According to SCAN+rVV10, BaZnS2O8 (space group R-3) has a volume of 12 A^3/atom. According to rVV10, GeSb2Te4 (space group R3m) (-1% biaxial strain in the (0001) plane) has a volume of 33 A^3/atom. At the HSE06 level, HfZr2MoN4 (space group P-6m2) shows a computed band gap of 0.0 eV. At the PBEsol level, MgCdZn2S4 (space group Cm) shows a hole conductivity effective mass (directional harmonic mean) of 0.422 m₀, an isotropic shear modulus μ (Hill approximation) of 24.34 GPa, a Hill Young's modulus EH of 65.24 GPa, a max. Γ phonon freq. (computed cell) of 350.7 1/cm, an alloy formation enthalpy from the Cm parent compounds CdZnS2 and MgZnS2 of 0.331 meV atom⁻¹ and an isotropic Poisson ratio (VRH) of 0.340.